Va(Sb)⁰ in monoclinic ScK2SbTe4 (P2/m) (32 atoms per supercell, pure elements as reference) was studied in SevenNet-0 (machine-learned potential), where its formation energy E_f equals 1.17 eV. A neutral Cd vacancy (next to 3 S and 1 Se) in Cd5S2Se2Te (P1) (30-atom cell, from the pure elements) was studied in HSE06 (remark: doubtful: it includes the strain energy of another functional's geometry), where its formation energy E_f equals 4.66 eV. Within optB88-vdW, a neutral Pt-on-Pd antisite in Ti2MnPt2PdAl2 (P-4m2) (32-atom cell, from the pure elements) (remark: doubtful: it includes the strain energy of another functional's geometry) is found to have a formation energy E_f of -0.29 eV. Within LDA, Va(Zn)⁰ in trigonal ordered Mg0.5Zn0.5O (P3m1) (36 atoms per supercell, pure elements as reference) (remark: doubtful: it includes the strain energy of another functional's geometry) is found to have a formation energy E_f of 6.08 eV. Va(Sc)⁰ (next to 10 Al, 2 Sc and 2 Zn) in orthorhombic Al3ZnSc2 (Pmm2) (36 atoms per supercell, pure elements as reference) was studied in HSE06 (remark: doubtful: it includes the strain energy of another functional's geometry), where its formation energy E_f equals 3.05 eV. H(i)⁰ in trigonal HgScCsF6 (P312) (27 atoms per supercell, pure elements as reference) was studied in r2SCAN, where its formation energy E_f equals 0.43 eV. Va(Ga)⁰ (next to 3 N and 1 P) in trigonal Ga6N2P3As (P3m1) (48 atoms per supercell, pure elements as reference) was studied in r2SCAN+D4 (remark: doubtful), where its formation energy E_f equals 3.92 eV. A neutral Sb-on-Bi antisite in K2Ca2SbBi (P4mm) (24-atom cell, from the pure elements) was studied in PBEsol, where its formation energy E_f equals -0.27 eV. Lu(i)⁰ in cubic lutetium fluoride (Pm-3m) (32-atom supercell, Lu-rich conditions) was studied in N12 (remark: doubtful: it includes the strain energy of another functional's geometry), where its formation energy E_f equals 5.02 eV. Va(Nb)⁰ (site 3 of 3) in rhombohedral Mo4Nb3 (R3m) (28-atom supercell, Mo-rich conditions) was studied in MACE-MPA-0 (machine-learned potential), where its formation energy E_f equals 3.39 eV. Within PBEsol, a neutral Ni vacancy in ScNiF5 (C2/c) (28-atom cell, from the pure elements) (remark: not the ground state; doubtful: the run may have ended in a false, metastable or unconverged electronic or spin state) is found to have a formation energy E_f of 3.44 eV. Within r2SCAN, Va(Al)⁰ (site 1 of 7) in rhombohedral Al7InP2As6 (R3m) (48 atoms per supercell, pure elements as reference) is found to have a formation energy E_f of 4.69 eV. Ga(Si)⁰ (5-fold site) in tetragonal GaIr4La2Si3 (P-4m2) (30 atoms per supercell, pure elements as reference) was studied in PET-OMat-S (machine-learned potential), where its formation energy E_f equals 0.85 eV. Within rev-vdW-DF2, Va(Y)⁰ in hexagonal ScYB4 (P6/mmm) (24 atoms per supercell, pure elements as reference) (remark: doubtful: it includes the strain energy of another functional's geometry) is found to have a formation energy E_f of 4.29 eV. Within r2SCAN+D3(BJ)-ATM, a neutral C interstitial in La3InO3 (C2/m) (28-atom cell, from the pure elements) is found to have a formation energy E_f of 1.45 eV. Within LDA, Y(Ga)⁰ in orthorhombic AlGa2YN4 (Pmm2) (32 atoms per supercell, pure elements as reference) (remark: doubtful: it includes the strain energy of another functional's geometry) is found to have a formation energy E_f of -1.92 eV. Within rVV10, Va(Te)⁰ (site 4 of 4) in trigonal VMoTe4 (P-3m1) (36 atoms per supercell, pure elements as reference) is found to have a formation energy E_f of 1.92 eV. Within r2SCAN, a neutral O vacancy (site 3 of 3) in Ca2CoTeO6 (P21/c) (40-atom cell, from the pure elements) is found to have a formation energy E_f of 3.48 eV. Within SevenNet-l3i5 (machine-learned potential), Va(N)⁰ (site 2 of 8) in triclinic Nb5Ta2HfN8 (P1) (32 atoms per supercell, pure elements as reference) is found to have a formation energy E_f of 2.05 eV. A neutral In vacancy (site 3 of 3) in In7AlP8 (Fmm2) (32-atom cell, from the pure elements) was studied in mBEEF (remark: doubtful: it includes the strain energy of another functional's geometry), where its formation energy E_f equals 4.89 eV. Within AM05, Va(Cs)⁰ in rhombohedral LaCsTe2 (R-3m) (28 atoms per supercell, pure elements as reference) (remark: doubtful: it includes the strain energy of another functional's geometry) is found to have a formation energy E_f of 2.78 eV. Within PET-MAD-S 1.6 (machine-learned potential), a neutral N vacancy (site 1 of 3) in Ti8C3N5 (P-1) (32-atom cell, from the pure elements) is found to have a formation energy E_f of 3.02 eV. Within r2SCAN+D3(BJ)-ATM, Va(P)⁰ (3-fold site) in monoclinic SrP4 (P2_1/c) (30-atom supercell, P-rich conditions) (remark: doubtful: it includes the strain energy of another functional's geometry) is found to have a formation energy E_f of 1.56 eV. Va(S)⁰ in orthorhombic Y3AsS2 (Immm) (30 atoms per supercell, pure elements as reference) was studied in LDA (remark: doubtful: it includes the strain energy of another functional's geometry), where its formation energy E_f equals 5.13 eV.